Calculated properties

* RbYbHfF7 (Cmcm): DFT-r2SCAN n(Hf 5d) per atom summed over filled states 1.4, band center ε_5d − EF of occupied Hf states -10.04 eV, n(F 2p) per atom summed over filled states 5.6, band center ε_2p − EF of occupied F states -8.97 eV
* monoclinic Cu₂ZrTe₃ (C2/m): r2SCAN+rVV10 n(Te 5p) per atom summed over filled states 4.5, band center ε_5p − EF of occupied Te states -3.36 eV
* tetragonal ZrZnIn₂ (P4/mmm): DFT-r2SCAN n(In 5p) per atom summed over filled states 2.4, band center ε_5p − EF of occupied In states -3.68 eV
* La3GdCu2O8 (P4mm): r2SCAN+U n(Gd 4f) per atom summed over filled states 7.1, normalized first moment of the occupied Gd 4f projected density of states about the VBM -2.30 eV, n(Cu 3d) per atom summed over filled states 9.3, normalized first moment of the occupied Cu 3d projected density of states about the VBM -3.87 eV, n(O 2p) per atom summed over filled states 4.8, normalized first moment of the occupied O 2p projected density of states about the VBM -1.73 eV
* tetragonal Ti₂Co₂CuAl₅ (P4/mbm): DFT-r2SCAN n(Al 3p) per atom summed over filled states 2.5, band center ε_3p − EF of occupied Al states -3.85 eV
* tetragonal Ba₂Ca₂BiAsO (I4mm): r2SCAN+rVV10 n(Ba 5p) per atom summed over filled states 6.0, normalized first moment of the occupied Ba 5p projected density of states about the VBM -13.40 eV, n(Bi 6s) per atom summed over filled states 1.8, normalized first moment of the occupied Bi 6s projected density of states about the VBM -9.76 eV, n(Bi 6p) per atom summed over filled states 4.9, normalized first moment of the occupied Bi 6p projected density of states about the VBM -1.23 eV
* TiNb (P4/nmm): DFT-r2SCAN n(Ti 3d) per atom summed over filled states 2.8, band center ε_3d − EF of occupied Ti states -1.13 eV, n(Nb 4d) per atom summed over filled states 4.4, band center ε_4d − EF of occupied Nb states -1.66 eV
* cubic MnSnF₆ (Fm-3m): r2SCAN+U n(Mn 3d) per atom summed over filled states 5.1, normalized first moment of the occupied Mn 3d projected density of states about the VBM -1.60 eV, n(Sn 5s) per atom summed over filled states 0.5, normalized first moment of the occupied Sn 5s projected density of states about the VBM -8.40 eV, n(Sn 5p) per atom summed over filled states 0.6, normalized first moment of the occupied Sn 5p projected density of states about the VBM -5.81 eV